HSE06 ΔSCF on r2SCAN geometries run on monoclinic HfO2 (P21/c), Nb on Hf's site next to S on O's site, charge +1, on the O site with 3 Hf at 2.04 to 2.14 Å, atom: S with 1 Nb at 2.32 Å, 4 Hf at 2.41 to 3.19 Å and 9 O at 2.64 to 2.99 Å, part of the defect (remark: such values missed their lab check, which had only other elements) finished: S 2p BE shift referenced to the sulfur-on-oxygen defect with charge 0 = 0.52 eV
PBEsol on r2SCAN geometries run on tantalum diboride (#191), Rh interstitial (Rh_i) (remark: not checked against measurements; it pushes an atom of B off its site) finished: dissolution energy of Rh, referenced to bulk Rh = 5.83 eV
r²SCAN run on MoSi2 (I4/mmm), cleavage through a sheet of Sb on Si sites in the (001) plane, C11b structure, 2.44 Sb per nm² or 1 per 4 primitive cells of the plane, neutral cell, cut between atomic planes 1.33 Å apart, with Si outermost on both sides finished: tensile stress across the cleavage plane when rigidly opened by 2.2 Å = 3.99 GPa
B3LYP-D4/C-PCM run on third intermediate in the aqueous cleavage of the Ti-O bond of Ti(OH)3-OSi(OH)3 (a cluster model of a silicate of Ti) by H3PO4, 3 further explicit waters, etchant at 1 mol/L, a path on which the metal first binds the new group; at this point: with the bond whole and a new group other than water on the metal finished: interatomic distance r(Ti-O) for the bond to the departing group = 2.091 angstrom
ωB97M-V/SMD//B3LYP-D4 with no outer waters run on [Zr(H3SiO4)2(H2O)6]2+ cation in aqueous media, dodecahedral, singlet, ligand bound by 2 O, protonated at O ×6; ligand, in any protonation state: silicate finished: highest occupied MO energy = -11.260 eV, lowest unoccupied MO energy (orbital may be spatially diffuse) = 0.272 eV, implicit solvation energy = -1001.1 kJ mol⁻¹, dipole moment μ about the centre of mass = 26.45 D
rev-vdW-DF2 run on SiCl3CH3 adsorbed on Si/Ti-terminated C54-TiSi2(131) (axes a < b < c) finished: shortest adsorbate-to-substrate Cl–Ti bond distance = 2.69 angstrom, adsorbate C–H bond length = 1.10 angstrom, adsorbate C–Si bond length = 1.84 angstrom, length of the longest Si-Cl bond within the adsorbed species = 2.10 angstrom
r²SCAN run on Cu-on-Ni substitution at the coincidence heterointerface of Pnma NiSi(010) and WC-prototype TaN(0001) with Ta termination, on the highest-compression Ni site, 1 solute per 1.42 nm², 5:19 surface-cell ratio, 7.4° in-plane rotation, TaN under 3.5% and -3% strain (remark: not checked against measurements; an idealized interface, with no sites tried inside the TaN) finished: segregation energy from substitutional solution in the NiSi bulk (negative when the solute is bound) = -0.44 eV
r²SCAN run on molybdenum (#229), ordered V-for-Mo substitution (1 per 16 Mo sites), charge-neutral Mo15V cell with Pm-3m symmetry, uniaxial tensile loading along [100], all other stress components relaxed to zero finished: volume change at 1% tensile strain = 0.5 %, volume change at 2.5% tensile strain = 1.2 %, volume change at 5% tensile strain = 2.5 %, volume change at 7.5% tensile strain = 3.7 %, volume change at 10% tensile strain = 4.7 %, volume change at 12.5% tensile strain = 5.3 %
r2SCAN+rVV10 run on Q³ α-cristobalite SiO2(101) surface (4.9 SiOH nm⁻²), gain peak (mostly the O-H stretch of weakly hydrogen-bonded OH bonded to Si; the higher in wavenumber of 2 such) in the infrared difference spectrum (after less before, reacting groups only, field normal to the surface, 20 cm-1 line width) of the step Hf-O-H* + AlMe3 → Hf-O-AlMe2* + CH4 (earlier: HfCl4 binds at O-H and loses Cl as HCl, then H2O replaces the grafted group's Cl with OH, releasing HCl (three times)), lateral cell size 1.6 nm² (remark: not checked against measurements; the product may have lower forms) finished: IR band strength gained per cell, quoted for a single line with the same peak height = 11 km/mol
r2SCAN + T-matrix and Boltzmann transport run on gallium(III) arsenide, Nb replacing Ga (NbGa), q = +1, S = 1/2, n_def = 1 × 10²⁰ cm⁻³, no scattering by free electrons or holes (remark: this method missed its lab check on dopants that give free carriers; the defect's scattering is probably a little low; leaves out scattering by the defect's spin or reorientation; sensitive to a small gap between the defect's levels) finished: relative lowering of the 300 K lattice thermal conductivity = 44 %, excess thermal resistivity at 300 K = 19 m K/kW
PBEsol run on ZrO2 with the monoclinic P21/c structure, Tb acceptors on 6.25% of the cation sublattice, O-site vacancies (1.56%) providing charge compensation, fully relaxed Zr30Tb2O63 supercell, one special quasi-random structure (remark: not checked against measurements) finished: total energy difference with respect to the polar Pca2_1 polymorph = -42.1 meV per formula unit
ωB97M-V without VV10//ωB97X-D3(BJ) run on gaseous CoF(iPr-amd), name: (N,N'-diisopropylacetamidinato)fluorocobalt (remark: not checked against measurements) finished: rotationally averaged electronic polarisability in the static limit = 20.9 Å^3
ωB97X-D3(BJ) run on gaseous Zr(NMe2)3(SMe)⁻, doublet, anion of: tris(dimethylamido)(methanethiolato)zirconium finished: smallest zirconium–nitrogen internuclear separation (central atom to ligand) = 2.112 angstrom, maximum centre-to-ligand Zr–N distance = 2.119 angstrom, r(Zr-S) = 2.505 angstrom, θ_min(N–Zr–N) = 104 deg, largest N–Zr–N bond angle = 113 deg, minimum bond angle θ(N–Zr–S) = 101 deg
harmonic transition-state theory on optB88-vdW//rev-vdW-DF2 run on dissociation of adsorbed AlI3 into adsorbed AlI2 and I on Al/Ir-terminated IrAl(110) at a preadsorbed Ir coverage of 15.6 nm⁻², simulation cell of 1.02 nm² in the surface plane (remark: the same calculation in rev-vdW-DF2 missed its lab check on clean surfaces' barriers; may be too fast, as any rise to the separated fragments isn't counted) finished: log10 of the reaction probability per incident gas molecule at 300 °C = 0.0
r2SCAN+rVV10 run on HfO2 in the antipolar Pbca structure, dual-substituted on the cation sublattice with 3.12% Ca and 3.12% Mo, fully relaxed Hf30CaMoO64 supercell, one special quasi-random structure finished: volume per cation site = 32.94 Å^3
rev-vdW-DF2 on r2SCAN+rVV10 geometries run on amorphous SnO2, reaction Sn-O + H2O → Sn-OH + H-O of one molecule with one Sn-O bond, at one 2.22 Å bond picked as typical, with the attacked Sn bonded to 7 O, and the leaving O to 3 Sn at angles of 113° and 139° to the bond (remark: the same calculation in r2SCAN+rVV10 missed its lab check on reaction energies; a learned potential made the glass; other bonds change too; the search is unsure in glasses with a metal; the attacked bond doesn't fully break) finished: ΔE_rxn (vs. free molecule + empty glass, negative = favourable) = 0.89 eV